Crystal & Space group & System & Functional & Remark & Result & expt. \\
\hline
ordered Hf$_{0.5}$Zr$_{0.5}$Si & P2$_1$/c & [001] axis strained by +3%, remaining dimensions unchanged & PBEsol & - & calculated band-gap energy 0.0 eV & - \\
GaIn$_2$As$_3$ & Imm2 & - & LDA & doubtful & θ$_D$ from elastic constants 266.0 K & - \\
ordered In$_{0.4}$Ga$_{0.6}$Sb & R3m & +2% (0001) biaxial strain & PBE & - & volume per atom 34 Å^3/atom & - \\
InGaAlN3 & Cm & +1% uniaxial strain along [100] & PBE & - & maximum first-shell Ga–neighbour separation r$_{max}$ 2.027 angstrom; average lateral strain -0.252 % & - \\
ordered Hf$_{0.5}$Ti$_{0.5}$O$_2$ & P$\bar{4}$2$_1$m & -1.2% (001) biaxial strain & PBEsol & - & strain energy 3.824 meV/atom; average in-plane stress (σ$_{xx}$ + σ$_{yy}$)/2 (tensile > 0) -4.555 GPa & - \\
Zr$_2$CaSrO$_6$ & P4mm & - & r2SCAN & doubtful & hole eff. mass (directional harmonic avg.) 1.704 m₀ & - \\
K$_3$SbTe$_4$ & I$\bar{4}$3m & - & PBEsol & - & ρ$_{calc}$ 4.198 g/cm³; mean nearest-neighbor separation 3.013 angstrom; lattice constant a 8.401 angstrom; Te-site bond distance averaged over the first neighbor shell 2.754 angstrom & - \\
ordered Sn$_{1.5}$Ge$_{0.5}$C & I$\bar{4}$m2 & - & PET-MAD-S 1.6 (machine-learned potential) & - & C44 53.55 GPa & - \\
Cr$_2$RbF$_7$ & P2/m & - & r2SCAN & - & highest spin moment of any atom 2.850 Bohr magnetons & - \\
zinc-blende manganese telluride & - & external pressure of 3 GPa & PBE & - & lattice constant a 6.209 angstrom; ρ$_{calc}$ 5.066 g/cm³; mean nearest-neighbor separation 2.688 angstrom; average distance from the Mn site to its 4 nearest neighbors 2.688 angstrom & MnTe (hexagonal, P63/mmc) at ambient pressure: density = 6 g/cm³ (298 K); MnTe (α, zinc blende, F-43m) at ambient pressure: a = 6.338 Å (298 K) \\
NaAgS & Cmcm & - & AM05 & - & conduction-band effective mass 0.41 m₀ & - \\
HfWTi2O8 & P-4m2 & +3% biaxial strain in the (110) plane, other dimensions held & PBEsol & - & magnetic moment per atom 0.1 Bohr magnetons per atom & - \\
BaPbSn2O6 & Amm2 & +1% biaxial strain in the (001) plane & SevenNet-l3i5 (machine-learned potential) & - & strain energy 2.407 meV/atom; average in-plane stress (σ$_{xx}$ + σ$_{yy}$)/2 (tensile > 0) 2.617 GPa & - \\
W3MoO12 & Pmm2 & - & CHGNet 0.3.0 (machine-learned potential) & - & volume per atom 14 Å^3/atom & - \\
3R-tungsten disulfide & - & strained +3.6% in shear between [1$\bar{1}$00] and [0001] & PBE+D3(BJ) & - & strain energy 1.806 meV/atom; shear stress τ 0.972 GPa & - \\
InGaBN$_3$ & Amm2 & - & PET-MAD-S 1.6 (machine-learned potential) & doubtful: it includes the strain energy of another functional's geometry & formation energy from the elements -0.1 eV/atom & - \\
GaIrCu$_2$ & Fm$\bar{3}$m & - & TPSS & - & DOS near E$_F$ (about ±0.2 eV) 0.443 states/eV per atom; average v$_F$ 6.912 10⁵ m/s & - \\
TiNiCuGa & P4mm & - & AM05 & doubtful: it includes the strain energy of another functional's geometry & formation energy from the elements -0.3 eV/atom & - \\
CoMnTe$_2$ & P$\bar{3}$m1 & - & PBE & - & mean nearest-neighbor separation 2.695 angstrom; lattice constant c 5.376 angstrom; average distance from the Co site to its 8 nearest neighbors 2.699 angstrom & - \\
Cu3Au-type SnPt$_3$ & - & - & PBEsol & - & softest optical mode frequency at q = 0 (negative if unstable) 91.47 cm-1 & - \\
SnGe$_2$Si$_3$N$_8$ & C2 & - & SevenNet-l3i5 (machine-learned potential) & - & Hill-averaged shear modulus G$_H$ 95.27 GPa; VRH Young's modulus 247.3 GPa; ν$_H$ 0.298; Vickers hardness (empirical model) 14.38 GPa; aggregate compressional wave velocity V$_P$ 8.287 km/s; polycrystalline transverse sound velocity 4.445 km/s & - \\
MoWGeSi$_3$ & Amm2 & +0.5% (100) biaxial strain & PBEsol & - & strain energy 1.113 meV/atom; average in-plane stress (σ$_{xx}$ + σ$_{yy}$)/2 (tensile > 0) 2.656 GPa & - \\
TiCoSi & P-62m & -1.5% biaxial strain in the (0001) plane & PBEsol & - & DOS near E$_F$ (about ±0.2 eV) 0.641 states/eV per atom; strain energy 6.287 meV/atom; average in-plane stress (σ$_{xx}$ + σ$_{yy}$)/2 (tensile > 0) -5.142 GPa & - \\
Ni$_3$Co$_3$RuFe & P$\bar{4}$m2 & [100] axis strained by +2%, remaining dimensions unchanged & PBE & - & magnetic moment per atom 1.3 Bohr magnetons per atom & - \\
cubic CsPbF3 & Pm-3m & - & PBE & doubtful & softest optical mode frequency at q = 0 (negative if unstable) -48.88 cm-1 & - \\
Cr$_2$NCl & P3m1 & - & RPBE & doubtful & calculated band-gap energy 0.0 eV & - \\
ordered In$_{0.5}$Al$_{0.5}$N & R3m & - & LDA & - & volume per atom 13 Å^3/atom & - \\
ordered Sc$_{0.5}$In$_{0.5}$N & R$\bar{3}$m & - & PET-MAD-S 1.6+D3(BJ) (machine-learned potential) & - & volume per atom 12 Å^3/atom & - \\
B2 CoTi & - & [111] axis strained by -2.25%, remaining dimensions unchanged & AM05 & doubtful & strain energy 5.797 meV/atom; uniaxial stress (+ tensile, − compressive) -7.113 GPa & - \\
K$_2$AgF$_4$ (potassium tetrafluoroargentate(II)) & I4/mmm & +1.5% (110) biaxial strain & PET-MAD-S 1.6 (machine-learned potential) & - & strain energy 1.447 meV/atom; average in-plane stress (σ$_{xx}$ + σ$_{yy}$)/2 (tensile > 0) 0.826 GPa & - \\
SnTi$_2$BaO$_6$ & Fm$\bar{3}$m & at the lattice parameters of PbTi$_2$SnO$_6$ & PBEsol & - & conduction-band effective mass 0.58 m₀ & - \\
Al$_2$YLaO$_6$ & I$\bar{4}$2m & -4.5% uniaxial strain parallel to [001] & optB86b-vdW & - & calculated E$_g$ (direct) 4.031 eV & - \\